Calculated properties

Calculations on NiZrP(210) surface (Pnma, No. 62) with PET-MAD, on a structure that it relaxed and DFT didn't yield a ΔE_ads of N* (MLFF energy, MLFF-optimised geometry) of -0.88 eV.
With PET-MAD, on a structure that it relaxed and DFT didn't, we obtain for Be3Ir2Rh2(103) surface (I4/mmm, No. 139) a ΔE_ads of N* (MLFF energy, MLFF-optimised geometry) of -0.98 eV, a ΔE_ads of O* (MLFF energy, MLFF-optimised geometry) of -1.28 eV and a ΔE_ads(N*) − ΔE_ads(O*) (MLFF energies, MLFF-optimised structures) of 0.30 eV.
With PET-MAD, on a structure that it relaxed and DFT didn't, we obtain for Rh3LaB2(10-11) surface (P6/mmm, No. 191) a ΔE_ads of N* (MLFF energy, MLFF-optimised geometry) of -1.69 eV.
Calculations on Be2Ir2Rh2Mg(001) surface (I4/mmm, No. 139) with PET-MAD, on a structure that it relaxed and DFT didn't yield a ΔE_ads of N* (MLFF energy, MLFF-optimised geometry) of -1.33 eV, a ΔE_ads of O* (MLFF energy, MLFF-optimised geometry) of -2.25 eV and a ΔE_ads(N*) − ΔE_ads(O*) (MLFF energies, MLFF-optimised structures) of 0.92 eV.
Calculations on the (0001) surface of Hf2SnN MAX phase (P63/mmc) with learned potential, on a structure that it relaxed and DFT didn't yield a ΔE_ads of N* (MLFF energy, MLFF-optimised geometry) of -2.98 eV.
Calculations on GaNb3N(130) surface (Cmcm, No. 63) with learned potential, on a structure that it relaxed and DFT didn't yield a ΔE_ads of N* (MLFF energy, MLFF-optimised geometry) of -1.54 eV.
With learned potential, on a structure that it relaxed and DFT didn't, we obtain for the (0001) surface of MoIr3 (P63/mmc) a ΔE_ads of N* (MLFF energy, MLFF-optimised geometry) of -0.31 eV, a ΔE_ads of O* (MLFF energy, MLFF-optimised geometry) of 0.04 eV and a ΔE_ads(N*) − ΔE_ads(O*) (MLFF energies, MLFF-optimised structures) of -0.35 eV.
With learned potential, on a structure that it relaxed and DFT didn't, we obtain for Ir2W(001) surface (Cm, No. 8) a ΔE_ads of N* (MLFF energy, MLFF-optimised geometry) of -0.27 eV, a ΔE_ads of O* (MLFF energy, MLFF-optimised geometry) of -0.14 eV and a ΔE_ads(N*) − ΔE_ads(O*) (MLFF energies, MLFF-optimised structures) of -0.13 eV.